With HSE, we obtain for Si on Hf's site next to Sr on Hf's site in monoclinic HfO2 in P21/c (charge -1, spin 1/2, about C1 symmetry) (remark: this charge is never the stable one) a total net spin on hafnium atoms of -0.02 electrons, a total net spin on oxygen atoms of 1.02 electrons, a total net spin on silicon atoms of 0.00 electrons and a total net spin on strontium atoms of 0.01 electrons.
With r²SCAN on HSE06 geometries, we obtain for La on Zr's site next to N on O's site in HfZrO4 in Pc (polar orthorhombic phase, Hf and Zr in alternate (001) planes, charge +1, spin 1/2, on the O site with 2 Hf and 2 Zr at a mean 2.19 Å, about C1 symmetry) a total net spin on hafnium atoms of 0.00 electrons, a total net spin on lanthanum atoms of 0.00 electrons, a total net spin on nitrogen atoms of 0.65 electrons, a total net spin on oxygen atoms of 0.35 electrons and a total net spin on zirconium atoms of 0.00 electrons.
With DD-PBE0 on HSE06 geometries, we obtain for the silicon–silicon complex (SiHf–SiHf) in hafnon (hafnium silicate) (defect charge +1, electron spin 1/2, point symmetry ~C1) a total net spin on hafnium atoms of -0.01 electrons, a total net spin on oxygen atoms of 1.01 electrons and a total net spin on silicon atoms of -0.01 electrons.